First-principles data

When vacancies created by randomly removing Si atoms in FeSi₂ (space group P4/mmm, No. 123) (6.2 per 100 lattice sites, i.e. 9% of the Si sublattice, ferromagnetic initialization) is calculated with PBEsol (remark: not fully relaxed), the d_min(Fe–Fe) is 2.27 Å, the minimum Fe–Si nearest-neighbor distance is 2.19 Å and the d_min(Si–Si) is 2.32 Å.